Simulation summary

Mg2MnSbO6 (#1) by r2SCAN+U and HSE06 (remark: signs depend on the cell's orientation) => piezoelectric strain tensor component d31 0.9 pC/N, piezoelectric strain tensor component d32 1.9 pC/N, piezoelectric strain tensor component d33 -1.7 pC/N, piezoelectric strain tensor component d34 -4.9 pC/N, piezoelectric strain tensor component d35 1.0 pC/N, piezoelectric strain tensor component d36 -0.4 pC/N
CrPTe (#198) by r2SCAN and PBEsol+U (remark: signs depend on the cell's orientation) => piezoelectric strain tensor component d14 0.6 pC/N
AlTiO3 (#1) by r2SCAN+U and HSE06 (remark: signs depend on the cell's orientation) => piezoelectric strain tensor component d21 -0.7 pC/N, piezoelectric strain tensor component d22 -0.7 pC/N, piezoelectric strain tensor component d23 1.0 pC/N, piezoelectric strain tensor component d24 2.4 pC/N, piezoelectric strain tensor component d25 -1.3 pC/N, piezoelectric strain tensor component d26 -0.2 pC/N
CdSe (P63mc) by r2SCAN+rVV10 and r2SCAN (remark: signs depend on the cell's orientation) => piezoelectric strain tensor component d15 -11.2 pC/N, piezoelectric strain tensor component d31 -3.5 pC/N, piezoelectric strain tensor component d33 6.8 pC/N
Cu4TiS4 (#121) by r2SCAN (remark: signs depend on the cell's orientation) => piezoelectric strain tensor component d14 -4.2 pC/N, piezoelectric strain tensor component d36 -1.3 pC/N
CuZnW2O8 (P1) by r2SCAN and HSE06 (remark: signs depend on the cell's orientation) => piezoelectric strain tensor component d31 -6.7 pC/N, piezoelectric strain tensor component d32 2.0 pC/N, piezoelectric strain tensor component d33 -4.6 pC/N, piezoelectric strain tensor component d34 -7.6 pC/N, piezoelectric strain tensor component d35 -17.7 pC/N, piezoelectric strain tensor component d36 -8.2 pC/N
Ga2GeTe (#122) by r2SCAN+rVV10 and r2SCAN (remark: signs depend on the cell's orientation) => piezoelectric strain tensor component d14 7.6 pC/N, piezoelectric strain tensor component d36 8.5 pC/N
hexagonal CaAl2O4 by r2SCAN (remark: signs depend on the cell's orientation) => piezoelectric strain tensor component d14 0.0 pC/N, piezoelectric strain tensor component d15 -11.3 pC/N, piezoelectric strain tensor component d31 -0.2 pC/N, piezoelectric strain tensor component d33 -4.3 pC/N
CaGa2Te4 (#97) by r2SCAN+rVV10 and r2SCAN (remark: signs depend on the cell's orientation) => piezoelectric strain tensor component d14 -1.4 pC/N
LuYO2(O2) (Cm) by r2SCAN (remark: signs depend on the cell's orientation) => piezoelectric strain tensor component d31 -1.7 pC/N, piezoelectric strain tensor component d32 1.1 pC/N, piezoelectric strain tensor component d33 0.4 pC/N, piezoelectric strain tensor component d35 -1.0 pC/N
RbCu2VS4 (#40) by r2SCAN (remark: signs depend on the cell's orientation) => piezoelectric strain tensor component d15 17.9 pC/N, piezoelectric strain tensor component d24 1.9 pC/N, piezoelectric strain tensor component d31 1.6 pC/N, piezoelectric strain tensor component d32 -1.0 pC/N, piezoelectric strain tensor component d33 1.0 pC/N
BaFeTeO6 (#149) by r2SCAN+U and HSE06 (remark: signs depend on the cell's orientation) => piezoelectric strain tensor component d14 -13.8 pC/N, piezoelectric strain tensor component d22 -8.4 pC/N
YWN3 (#40) by r2SCAN (remark: signs depend on the cell's orientation) => piezoelectric strain tensor component d15 -7.9 pC/N, piezoelectric strain tensor component d24 9.1 pC/N, piezoelectric strain tensor component d31 -3.1 pC/N, piezoelectric strain tensor component d32 2.8 pC/N, piezoelectric strain tensor component d33 -1.4 pC/N
MgGaAlTe2Se2 (#1) by r2SCAN+rVV10 and r2SCAN (remark: signs depend on the cell's orientation) => piezoelectric strain tensor component d31 1.1 pC/N, piezoelectric strain tensor component d32 -1.2 pC/N, piezoelectric strain tensor component d33 0.0 pC/N, piezoelectric strain tensor component d34 -2.2 pC/N, piezoelectric strain tensor component d35 -0.8 pC/N, piezoelectric strain tensor component d36 6.8 pC/N
Zn3Te2Se (Cc) by r2SCAN+rVV10 and r2SCAN (remark: signs depend on the cell's orientation) => piezoelectric strain tensor component d11 -0.4 pC/N, piezoelectric strain tensor component d12 0.4 pC/N, piezoelectric strain tensor component d13 0.0 pC/N, piezoelectric strain tensor component d15 -0.7 pC/N, piezoelectric strain tensor component d24 -0.3 pC/N, piezoelectric strain tensor component d26 0.8 pC/N
ZrTiO4 (#1) by r2SCAN (remark: signs depend on the cell's orientation) => piezoelectric strain tensor component d11 0.8 pC/N, piezoelectric strain tensor component d12 0.1 pC/N, piezoelectric strain tensor component d13 -0.5 pC/N, piezoelectric strain tensor component d14 1.8 pC/N, piezoelectric strain tensor component d15 5.9 pC/N, piezoelectric strain tensor component d16 -9.9 pC/N
MgAl6O10 (Cm) by r2SCAN (remark: signs depend on the cell's orientation) => piezoelectric strain tensor component d11 -0.2 pC/N, piezoelectric strain tensor component d12 0.2 pC/N, piezoelectric strain tensor component d13 -0.1 pC/N, piezoelectric strain tensor component d15 0.1 pC/N, piezoelectric strain tensor component d24 0.3 pC/N, piezoelectric strain tensor component d26 0.4 pC/N
chalcopyrite BeSiN2 by r2SCAN (remark: signs depend on the cell's orientation) => piezoelectric strain tensor component d14 -0.4 pC/N, piezoelectric strain tensor component d36 -0.3 pC/N
BaFe2(PO4)2 (#1) by r2SCAN+U and HSE06 (remark: signs depend on the cell's orientation) => piezoelectric strain tensor component d11 1.4 pC/N, piezoelectric strain tensor component d12 -0.8 pC/N, piezoelectric strain tensor component d13 -0.6 pC/N, piezoelectric strain tensor component d14 2.2 pC/N, piezoelectric strain tensor component d15 1.2 pC/N, piezoelectric strain tensor component d16 -1.9 pC/N
Mg2Ge2As3P (C2) by r2SCAN (remark: signs depend on the cell's orientation) => piezoelectric strain tensor component d14 1.7 pC/N, piezoelectric strain tensor component d16 -2.3 pC/N, piezoelectric strain tensor component d21 -0.6 pC/N, piezoelectric strain tensor component d22 -0.4 pC/N, piezoelectric strain tensor component d23 1.2 pC/N, piezoelectric strain tensor component d25 0.2 pC/N
MgHgSe2 (Cm) by r2SCAN+rVV10 and r2SCAN (remark: signs depend on the cell's orientation) => piezoelectric strain tensor component d31 -2.6 pC/N, piezoelectric strain tensor component d32 7.3 pC/N, piezoelectric strain tensor component d33 -4.8 pC/N, piezoelectric strain tensor component d35 7.2 pC/N
CaMg2BiP (#156) by r2SCAN+rVV10 and r2SCAN (remark: signs depend on the cell's orientation) => piezoelectric strain tensor component d15 -2.6 pC/N, piezoelectric strain tensor component d22 1.5 pC/N, piezoelectric strain tensor component d31 -0.4 pC/N, piezoelectric strain tensor component d33 0.1 pC/N
CsSi(P2O7)F (#4) by r2SCAN (remark: signs depend on the cell's orientation) => piezoelectric strain tensor component d14 -1.2 pC/N, piezoelectric strain tensor component d16 -2.8 pC/N, piezoelectric strain tensor component d21 -1.4 pC/N, piezoelectric strain tensor component d22 1.6 pC/N, piezoelectric strain tensor component d23 -4.6 pC/N, piezoelectric strain tensor component d25 0.0 pC/N
BaCoO2 (#152) by r2SCAN+U and HSE06 (remark: signs depend on the cell's orientation) => piezoelectric strain tensor component d11 9.8 pC/N, piezoelectric strain tensor component d14 4.0 pC/N
Ca4ZnO5 (I4) by r2SCAN (remark: signs depend on the cell's orientation) => piezoelectric strain tensor component d14 0.6 pC/N, piezoelectric strain tensor component d15 -1.7 pC/N, piezoelectric strain tensor component d31 1.5 pC/N, piezoelectric strain tensor component d33 -7.7 pC/N
Sr7CaPt2O12 (#155) by r2SCAN (remark: signs depend on the cell's orientation) => piezoelectric strain tensor component d11 0.3 pC/N, piezoelectric strain tensor component d14 0.1 pC/N
MnMoTeO6 (#18) by r2SCAN+U+rVV10 and HSE06 (remark: signs depend on the cell's orientation) => piezoelectric strain tensor component d14 -7.7 pC/N, piezoelectric strain tensor component d25 -15.2 pC/N, piezoelectric strain tensor component d36 -2.1 pC/N
TiRuIrAl (#216) by r2SCAN (remark: signs depend on the cell's orientation) => piezoelectric strain tensor component d14 -3.2 pC/N
P2Se2O9 (#9) by r2SCAN (remark: signs depend on the cell's orientation) => piezoelectric strain tensor component d31 2.7 pC/N, piezoelectric strain tensor component d32 -16.1 pC/N, piezoelectric strain tensor component d33 11.5 pC/N, piezoelectric strain tensor component d35 -12.8 pC/N
Sr3Cr2TiO9 (C2) by r2SCAN+U and PBEsol+U (remark: signs depend on the cell's orientation) => piezoelectric strain tensor component d14 0.5 pC/N, piezoelectric strain tensor component d16 0.4 pC/N, piezoelectric strain tensor component d21 0.6 pC/N, piezoelectric strain tensor component d22 -0.9 pC/N, piezoelectric strain tensor component d23 0.6 pC/N, piezoelectric strain tensor component d25 2.4 pC/N
AgInTeSe (#9) by r2SCAN+rVV10 and r2SCAN (remark: signs depend on the cell's orientation) => piezoelectric strain tensor component d11 -1.2 pC/N, piezoelectric strain tensor component d12 1.2 pC/N, piezoelectric strain tensor component d13 0.5 pC/N, piezoelectric strain tensor component d15 -10.3 pC/N, piezoelectric strain tensor component d24 10.2 pC/N, piezoelectric strain tensor component d26 3.5 pC/N
BaSiP2 (I-42d) by r2SCAN+rVV10 and r2SCAN (remark: signs depend on the cell's orientation) => piezoelectric strain tensor component d14 5.1 pC/N, piezoelectric strain tensor component d36 17.5 pC/N